Calculated properties

Hg2BrF (I4mm) was studied in r2SCAN+rVV10, where its calculated E_gap equals 2.43 eV. Within HSE06, monoclinic SrAs2 (#11) is found to have a calculated E_gap of 0.00 eV. ThCl3 (P63/m) was studied in HSE06, where its calculated E_gap equals 0.00 eV. In the lab, Mg2GeO4 (spinel, Fd-3m) shows an optical gap of 5.1 eV (film, spectroscopic ellipsometry). Within HSE06, spinel magnesium orthogermanate is found to have a calculated E_gap of 5.25 eV. monoclinic RbTlTe3 (#15) was studied in r2SCAN+rVV10, where its calculated E_gap equals 0.89 eV. hexagonal SrPtB (#187) was studied in PBEsol, where its calculated E_gap equals 0.00 eV. rhombohedral RbLuO2 (#166) was studied in HSE06, where its calculated E_gap equals 5.02 eV. Within r2SCAN, hexagonal NbCuB4 (#191) is found to have a calculated E_gap of 0.00 eV. Within r2SCAN, hexagonal RbLi3F4 (#190) is found to have a calculated E_gap of 6.71 eV. Within r2SCAN, α-sodium hydroxide (#63) is found to have a calculated E_gap of 3.66 eV. Ac2O2Te (I4/mmm) was studied in r2SCAN, where its calculated E_gap equals 2.64 eV. Within HSE06, Bi2MgTiO6 (P21/c) is found to have a calculated E_gap of 3.39 eV. Within HSE06, wolframite-type scandium tantalate is found to have a calculated E_gap of 5.84 eV. rhombohedral Sr5Ag6Te2 (#166) was studied in r2SCAN+rVV10, where its calculated E_gap equals 0.00 eV. orthorhombic mercurous tungstate (Hg2WO4) (#23) was studied in r2SCAN+D4, where its calculated E_gap equals 2.28 eV. rhombohedral Zn2ScSbO6 (#146) was studied in HSE06, where its calculated E_gap equals 4.57 eV. Mg2PoBr2 (R-3m) was studied in HSE06+D3, where its calculated E_gap equals 1.54 eV. Within DD-r2SCANH with spin-orbit coupling, tetragonal Rb2HfI6 (#128) is found to have a calculated E_gap of 3.64 eV. Within HSE06, K2AgSb (Cmcm) is found to have a calculated E_gap of 1.70 eV. tetragonal Nd4Ti4O9Se5 (#123) was studied in HSE06 (remark: 4f levels left out), where its calculated E_gap equals 1.28 eV. CaAgI3 (R-3c) was studied in HSE06, where its calculated E_gap equals 4.15 eV. Within HSE06, orthorhombic SrOsH8 (#68) is found to have a calculated E_gap of 4.85 eV. Within HSE06, monoclinic NiAsP (#9) is found to have a calculated E_gap of 1.21 eV. Within HSE06, cubic Sc2MoN4 (#227) is found to have a calculated E_gap of 1.65 eV.